As on N's site next to As on N's site in wurtzite GaN (P63mc) (charge +1, spin 1/2, about Cs symmetry, nucleus: Ga with 4 N at 1.95 to 1.96 Å, 3.31 Å from the atom with the most spin, mean of 2 alike) was studied in r2SCAN on HSE06 geometries, where its quadrupole coupling eQVzz/h of ⁶⁹Ga equals 5.13 MHz and its net spin on the atom (in its Voronoi cell) equals 0.001 electrons. Within HSE06, a Te substitutional on O (TeO) in β-Ga2O3 (charge +1, spin 1/2, on the O site with 3 Ga at a mean 1.91 Å, about Cs symmetry, nucleus: Ga with 3 O at 1.82 to 1.83 Å and 1 Te at 2.51 Å, 2.51 Å from the atom with the most spin) (remark: this charge is never the stable one) is found to have a quadrupole coupling eQVzz/h of ⁶⁹Ga of 49.1 MHz, a field-gradient asymmetry η of 0.16, a net spin on the atom (in its Voronoi cell) of 0.003 electrons, a net s spin on the atom (in its PAW sphere) of -0.002 electrons, a net p spin on the atom (in its PAW sphere) of -0.002 electrons and a net d spin on the atom (in its PAW sphere) of 0.001 electrons.